DFT results

crystal & symmetry & system & method & remark & result & expt. \\
\hline
Al₂CuNiRu & I4mm, no. 107 & (100) facet, slab thickness = 8.9 Å & HSE06 & doubtful: it includes the strain energy of another functional's geometry & γ_surf 2.4 J m⁻² & - \\
Ni₂TiSc & P4/mmm, no. 123 & (110) facet, slab thickness = 8.5 Å & HSE06 & doubtful: it includes the strain energy of another functional's geometry & γ_surf 1.4 J m⁻² & - \\
Sn₅AgSr₂ & I4mm, no. 107 & - & r²SCAN & - & a-axis length 6.654 Å; lattice parameter c 10.78 Å & - \\
AuPd₄La₂Sb₃ & C222, no. 21 & Pt_Pd (site 2 of 3), 1/12 substitution & LDA & doubtful: it includes the strain energy of another functional's geometry & substitutional energy 0.1 eV & - \\
AgFrF₅ & C2/m, no. 12 & - & r²SCAN & - & electronic DOS in a window of about ±0.2 eV centered on the Fermi energy 0.075 states/eV per atom & - \\
Ca₂SCl₂ & R-3m, no. 166 & - & HSE06+D3(BJ) & - & calculated band gap Eg 4.8 eV & - \\
Mg₃CaBa₂ & P4/mmm, no. 123 & Bᵢ×, 24-atom simulation cell & HISS & - & electronic DOS in a window of about ±0.4 eV centered on the Fermi energy 0.732 states/eV per atom & - \\
SrCa3Mg & Pm-3m & - & r²SCAN & - & electronic DOS in a window of about ±0.4 eV centered on the Fermi energy 1.001 states/eV per atom & - \\
Ba3Sc4O9 & R-3m & Ti substituting for Sc (site 2 of 2), 1 in 12 & r2SCAN+rVV10 & - & substitutional energy 1.6 eV & - \\
Ga₂Cs₂As₂O & C2/m, no. 12 & (110) facet, slab thickness = 3.8 Å & HISS+SOC & doubtful: it includes the strain energy of another functional's geometry & γ_surf 0.2 J m⁻² & - \\
HfMnF₆ & R-3, no. 148 & - & PBEsol & doubtful & average electron effective mass 2.04 m₀ & - \\
SrAg2Zn & R-3m & - & BEEF-vdW & doubtful: it includes the strain energy of another functional's geometry & formation energy -0.2 eV atom⁻¹ & - \\
Bi₅SbSe₂Te₇ & Cm, no. 8 & - & HISS & - & average electron effective mass 0.12 m₀ & - \\
Sr₂SiS₄ & P2₁/m, no. 11 & I_S (site 2 of 3), 1/16 substitution & PBEsol & - & substitutional energy 1.5 eV & - \\
Cu₂GdSi₂ & I4/mmm, no. 139 & - & PBEsol & - & magnetic moment per atom 1.4 μB per atom & - \\
Ni₂Ta₂GeSi & Pmc2₁, no. 26 & (010) facet, slab thickness = 7.1 Å & r²SCAN & - & work function 4.3 eV & - \\
perovskite TiYO₃ & - & Mo_Ti, 1/8 substitution & WC & doubtful: the moment doesn't fit the electron count, so bands are partly filled on this k-mesh & net magnetic moment of the simulation cell (spin only) 8.752 Bohr magnetons; largest atomic spin magnetic moment 1.735 Bohr magnetons & - \\
In₃As₂Sb & Cmc2₁, no. 36 & (110) facet, slab thickness = 4.3 Å & HSE06 & - & calculated band gap Eg 2.3 eV & - \\
Ga₅FeRu₄ & P4/mmm, no. 123 & (110) facet, slab thickness = 8.4 Å & HSE06 & - & magnetic moment per atom 0.4 μB per atom & - \\
AlAgAuY & F-43m, no. 216 & (110) facet, slab thickness = 4.8 Å & r²SCAN & - & calculated band gap Eg 0.0 eV & - \\
SC16 gallium arsenide & - & (001) facet, slab thickness = 6.9 Å & LDA & - & electron affinity χ 4.2 eV & GaAs (F-43m): electron affinity 4.07 eV (300 K) \\
Pd3NiSe8 & C2/m & sheet, 1 layer & r²SCAN & - & VBM depth below vacuum 5.5 eV & - \\
Mg4PtCu & I422 & (100) surface, 6.4 Å film & HSE06 & - & calculated band gap Eg 0.0 eV & - \\
SnZrSe₄ & - & sheet & r2SCAN+rVV10 & - & electron affinity χ 5.6 eV & - \\
V₂AgScO₇ & C2, no. 5 & W_V, 1/6 substitution & PBEsol & - & substitutional energy 1.8 eV & - \\
Al₇Zn₄Y₃ & P-1, no. 2 & V_Zn× (9-fold site), 28-atom simulation cell & TASK & - & electronic DOS in a window of about ±0.4 eV centered on the Fermi energy 0.333 states/eV per atom & - \\
Hf3S5Te & P31m & sheet, 4 layers & PET-OMat-S+D3(BJ) (machine-learned potential) & - & cleavage energy 0.4 J m⁻² & - \\
ZnNiRuHf & Pmmm, no. 47 & - & PBEsol & - & electronic DOS in a window of about ±0.4 eV centered on the Fermi energy 0.262 states/eV per atom & - \\
CuTa₂O₆ (copper(II) tantalate) & P-1, no. 2 & - & HSE12s & not the ground state & calculated band gap Eg 4.8 eV & CuTa2O6 (phase not stated): band gap 2.4 eV (approximate) \\
NiSrSi & P2₁3, no. 198 & (001) facet, slab thickness = 9.4 Å & HSEsol & - & electronic DOS in a window of about ±0.2 eV centered on the Fermi energy 0.467 states/eV per atom & - \\
Al₂PN & P4/mmm, no. 123 & - & LAK & - & atomic volume 12 Å³/atom & - \\
CuAuCs₂Se₂ & C2/m, no. 12 & (010) facet, slab thickness = 10.8 Å & HSE06 & - & calculated minimum direct band gap 1.824 eV & - \\